DFT results

With transition-state theory on r2SCAN+rVV10, we obtain for the reaction Si-O + HF → Si-F + H-O of one molecule with one Si-O bond in non-crystalline Na2Si2O5 (at one 1.61 Å bond picked as typical, with the attacked Si bonded to 4 O, and the leaving O to 2 Si at an angle of 162° to the bond) (remark: not checked against measurements; a learned potential made the glass; other bonds change too; may be several orders of magnitude too high; the search is unsure in glasses with a metal; leaves out any barrier to the bond's final parting; a higher saddle may lie on the way; no tunnelling or back reaction) a log10 of the rate per bond in s⁻¹ (in equilibrium with the gas at 1 bar, 25 °C) of -8.5. With PBEsol ΔSCF on HSE06 geometries, we obtain for an O atom (bonded to 4 Hf at 2.10 to 2.38 Å; 2.7 Å from the defect's centre; 4.2 Å into the amorphous HfO2 from the SiO2/HfO2 interface nearest the channel's lower face) at an O vacancy (charge 0; 4.8 Å into the amorphous HfO2 from the SiO2/HfO2 interface nearest the channel's upper face) in a stack of HfO2/SiO2/Si(110) (remark: atoms' shifts narrowly missed their lab check; one small model of the interface; not converged with the cell's size) a core-level O 1s binding-energy shift (relative to the same atom without the defect) of 0.27 eV and an initial-state part of the O 1s shift (relative to the same atom without the defect) of 0.42 eV. Calculations on the transition state for the gas-phase ligand-exchange reaction Ni(CH3)Cl + Al(CH3)3 → Ni(CH3)2 + Al(CH3)2Cl (triplet path, step 2 of 2) with ωB97X-D3(BJ) yield a Al-Cl distance (bond that the reaction forms) of 2.15 Å and a Al-Cl Mayer bond order (bond that the reaction forms) of 1.05. Calculations on B on C's site next to Ge on Si's site in 4H-SiC in P63mc (4H polytype, charge -1, on the C site with 4 Si at 1.89 Å and the Si site with 4 C at 1.89 to 1.90 Å) with r2SCAN yield a Bader charge of Si (mean over 3 atoms 2.4 Å from the defect's centre) of 2.61 e, a Bader charge of C (mean over 3 atoms 2.5 Å from the defect's centre) of -2.50 e, a Bader charge of Si (one atom 3.0 Å from the defect's centre) of 2.77 e, a Bader charge of Si (mean over 2 atoms 3.2 Å from the defect's centre) of 2.77 e, a Bader charge of C (mean over 2 atoms 3.2 Å from the defect's centre) of -2.77 e and a Bader charge of C (mean over 3 atoms 3.9 Å from the defect's centre) of -2.78 e. With DD-RSH-CAM, we obtain for interstitial Pd in MgAl2O4 spinel in Fd-3m (remark: a lower state may be missing; the guest may have taken a host atom's site; less sure for a partly filled d or f shell; the host's gap may be too wide; this method missed its lab check) a transition level above valence band (+4/+3) of 2.27 eV and a transition level below conduction band (+4/+3) of 6.96 eV. Calculations on AlHCl2 on Al/Ru-terminated RuAl(110) with rev-vdW-DF2 (remark: some starts fell apart, so it may be short-lived) yield a zero-point energy change on adsorption of 0.01 eV, a net Bader charge on the adsorbate of 0.13 e, a work function change on adsorption (one adsorbate per 1.01 nm²) of 0.46 eV and a highest harmonic wavenumber of the adsorbate of 1675 cm-1. With HSE06 on r2SCAN+rVV10 geometries, we obtain for N/H anion-codoped Pca21 ZrO2, N on 1.56% and H on 1.56% of the anion sublattice (stress-free, Zr32O62NH cell) (remark: not checked against measurements) a calculated band gap (counting any defect levels) of 5.0 eV. Calculations on atomic Ru adsorbed on Ru(0001) precovered with 3.9 CO per nm² (1.02 nm² cell) with rev-vdW-DF2 (remark: this method missed its lab check on clean surfaces) yield a formation energy (against Ru(s)) of 1.47 eV and a change in adsorption energy from the clean surface (positive if weaker) of 0.13 eV.